DFT results

[MACE-MPA-0 (machine-learned potential)] (010) TaW surface in Cmmm, no. 65, 6.9-Å-thick slab: E_surf = 2.8 J/m²
[GGA-PBE] (001) rutile-type tungsten(IV) oxide surface, 4.1-Å-thick slab: E_surf = 1.7 J/m²
[PBEsol+D3] (11-20) CuPt-ordered InGaAs2 surface, 6.2-Å-thick slab (remark: doubtful: it includes the strain energy of another functional's geometry): E_surf = 0.8 J/m²
[GGA-PBE] iron palladium (FePd) in R-3m, no. 166, (10-10) face, 4.7-Å-thick slab: E_surf = 1.6 J/m²
[DFT-LDA] (001) Mg2LaNi surface in Cmcm, no. 63, 4.1-Å-thick slab (remark: doubtful: it includes the strain energy of another functional's geometry): E_surf = 1.1 J/m²
[DFT-LDA] (11-20) Sc2OSSe surface in P6_3mc, no. 186, 7.1-Å-thick slab (remark: doubtful: it includes the strain energy of another functional's geometry): E_surf = 0.8 J/m²
[GGA-PBE] (11-20) ZrTaN2 surface in P-6m2, no. 187, 9.2-Å-thick slab: E_surf = 2.3 J/m²
[r²SCAN] Mg2CdZnO4 in Amm2, (010) surface, 8.0 Å film: E_surf = 3.0 J/m²
[GGA-PBE] (110) Ba2AgSb surface in Fm-3m, no. 225, 5.9-Å-thick slab: E_surf = 0.4 J/m²
[EAM (force field)] (010) Cu2Al3 surface in C2/m, no. 12, 4.4-Å-thick slab: E_surf = 1.4 J/m²
[DFT-LDA] (001) delta-titanium(III) nitride surface, 10.6-Å-thick slab: E_surf = 1.8 J/m²
[rev-vdW-DF2] Zr2N in P42/mnm, (001) surface, 6.6 Å film: E_surf = 2.4 J/m²
[GGA-PBEsol] anti-Ruddlesden–Popper Ca4As2O in I4/mmm, (100) surface, 6.7 Å film: E_surf = 1.0 J/m²
[GGA-PBE] (001) B20 cobalt monosilicide surface, 6.7-Å-thick slab: E_surf = 1.9 J/m²
[MACE-MPA-0 (machine-learned potential)] (110) LiCrRu2 surface in Fm-3m, no. 225, 4.1-Å-thick slab: E_surf = 1.7 J/m²
[PBE+D3] GeSiN2O in Cm, (010) surface, 6.0 Å film (remark: doubtful: it includes the strain energy of another functional's geometry): E_surf = 1.9 J/m²